Computed values

| Formula | Method | Result |
|---|---|---|
| O-bridged dimer HO–Si–O–Si(O)(O)–OH (strain ε = +0.5%) | VASP (PBE, initial state) | O 1s core-level shift -0.57 eV; Si 2p core-level shift of the right atom 1.86 eV |
| HO–Si–Si(O)–Br dimers at +1.5% strain | r2SCAN ΔSCF with a full core hole | O 1s core-level shift -0.24 eV; Si(2p) core-electron binding energy shift at the left atom 0.78 eV; Si 2p core-level shift of the right atom 1.22 eV |
| H3C–Si–Si–OCH3 surface dimer | VASP (PBE, half hole) | O 1s core-level shift -0.12 eV; Si(2p) core-electron binding energy shift at the left atom 0.32 eV |
| HO–Si(NH)(O)–O–Si–SH dimer on a surface strained by +0.5% | r2SCAN ΔSCF with a full core hole | O 1s core-level shift 0.46 eV; Si 2p core-level shift of the right atom 1.67 eV |
| NC–Si–CH2–Si(O)(O)–F dimers at −1% strain | Quantum ESPRESSO (PBE, equivalent core) | O 1s core-level shift -0.22 eV; Si 2p core-level shift of the right atom 3.64 eV |
| F–Si(O)–Si(O)(O)–H dimers at −1% strain | VASP (PBE, initial state) | O 1s core-level shift -0.22 eV; Si(2p) core-electron binding energy shift at the left atom 0.86 eV |
| H–Si–O–Si–OH dimers at +1.5% strain | Quantum ESPRESSO (PBE, equivalent core) | O 1s core-level shift 0.26 eV; Si(2p) core-electron binding energy shift at the left atom 1.21 eV |
| O-bridged Si dimer terminated by F (left) and H (right) | r2SCAN ΔSCF with a full core hole | O 1s core-level shift -0.70 eV; Si(2p) core-electron binding energy shift at the left atom 1.82 eV; Si 2p core-level shift of the right atom 1.08 eV |